Formula  System  Functional  Closest Ta-Ru approach [angstrom]  net Bader charge of the Ta solute atom [e]  Δδn (normal expansion, relative to clean GB) [angstrom]
Ta at the (11-22)[1-100] symmetric tilt grain boundary in hcp Ru  substituting for Ru, 1.06 solute atoms per nm²  r2SCAN  2.67  1.41  0.02